Simulation summary

WMo2O7 [P-1], compare: mixture by BEEF-vdW against the same mixture relaxed again -> BEEF-vdW energy relative to the mixture of competing phases 30 meV atom⁻¹
Fe11O16 [Cm] by r²SCAN+U (remark: the magnetic order is undecided) -> largest atom-resolved magnetic moment 3.96 Bohr magnetons, magnetization 1.00 T, energy change from FM to the most stable non-FM ordering -146 meV per magnetic atom
Sr3MnO5 [P4/mmm] by r²SCAN+U -> density 5.28 g/cc, energy relative to the most stable decomposition products 31 meV atom⁻¹
Y2NbS5 [R-3m] by r²SCAN+rVV10 -> density 3.58 g/cc, energy relative to the most stable decomposition products 233 meV atom⁻¹, cohesive energy (E_coh) 5.60 eV atom⁻¹, DOS(EF) 0.15 per eV per atom
BaWF8 [P42/mbc] by DFT-r2SCAN -> formation energy from the elements -3.32 eV atom⁻¹
Sc5Pd2Sb [I4/mcm] by DFT-PBEsol -> volume 20.4 Å3/atom
Ta3BN(023) [Cmcm] by DFT-r2SCAN -> electron work function 4.38 eV
KHf2V3O12 [R-3c] by r²SCAN+rVV10 -> shear modulus 35 GPa, Young's modulus (Y) 94 GPa